Simulation summary

formula	symmetry	method	result
lithium chromate(V)	P2/c	r²SCAN+U	E_form -2.10 eV atom⁻¹
Ge3LaRu	I4mm	DFT (PBEsol)	resistivity ρ at 300 K 25.1 μΩ-cm